Calculated properties

P adatom on Ru(10$\bar{1}$5) by rev-vdW-DF2 -> adsorbate net charge from Bader charge analysis -0.28 e, adsorbate-induced work function change, one adsorbate per 1.35 nm² 0.06 eV, top harmonic vibrational frequency of the adsorbed species 290 cm⁻¹
Rh(cod)Cp adsorbed on Rh(111) precovered with 5.7 NH per nm², 1.57 nm² cell, cod: 1,5-cyclooctadiene by rev-vdW-DF2 -> adsorbate net charge from Bader charge analysis -0.02 e, change in work function due to adsorption -0.02 eV, top harmonic vibrational frequency of the adsorbed species 3153 cm⁻¹
SiH3SiH2 adsorbed on Mo(110) precovered with 5.3 Br per nm², 1.12 nm² cell by rev-vdW-DF2 (remark: the layer rearranges into a higher form than its reference, and a lower one may exist; an adsorbed state may be short-lived) -> adsorbate net charge from Bader charge analysis -0.42 e, change in work function due to adsorption -0.07 eV, top harmonic vibrational frequency of the adsorbed species 2159 cm⁻¹
cyclo[C(CH$_{2}$CH$_{3}$)CH$_{2}$CH$_{2}$CHCH] surface species on iridium (111) by rev-vdW-DF2 -> adsorbate net charge from Bader charge analysis -0.05 e, adsorbate-induced work function change, one adsorbate per 1.03 nm² -1.26 eV, top harmonic vibrational frequency of the adsorbed species 3017 cm⁻¹
SF$_{6}$ adsorbed on the hydroxylated (0001) surface of α-Al$_{2}$O$_{3}$, with 15.3 bridging OH groups per nm², coverage 0.73 per nm², intact by r2SCAN+rVV10 -> Q$_{Bader}$(adsorbate), net -0.02 e, vacuum level shift ΔE$_{vac}$ due to adsorption 0.01 eV
AlMe3 adsorbed on TiN(111), with a full layer of NH in the places of the next N, coverage 1.08 per nm², intact by r2SCAN+rVV10 (remark: an idealized termination) -> Q$_{Bader}$(adsorbate), net 0.03 e, adsorbate-induced work function change 1.57 eV
hexafluoroacetylacetone (enol) adsorbed on amorphous SiO2 with 4.1 Si-CH3 per nm², coverage 0.69 per nm², intact by r2SCAN+rVV10 (remark: one small patch, and a learned potential made the glass; at best metastable, as a reacted form is lower in r2SCAN+rVV10) -> Q$_{Bader}$(adsorbate), net -0.04 e, vacuum level shift ΔE$_{vac}$ due to adsorption 0.08 eV
Si(OEt)4 adsorbed on hydroxylated monoclinic HfO2(-111), with 2.3 terminal OH, 2.3 bridging OH and 2.3 H2O per nm², coverage 0.76 per nm², intact by r2SCAN+rVV10 -> Q$_{Bader}$(adsorbate), net 0.05 e, vacuum level shift ΔE$_{vac}$ due to adsorption -0.77 eV
MoO2Cl2 adsorbed on Si(111), with one H on each top Si atom, coverage 0.87 per nm², intact by r2SCAN+rVV10 (remark: at best metastable, as a reacted form is lower in r2SCAN+rVV10) -> Q$_{Bader}$(adsorbate), net -0.03 e, vacuum level shift ΔE$_{vac}$ due to adsorption 0.24 eV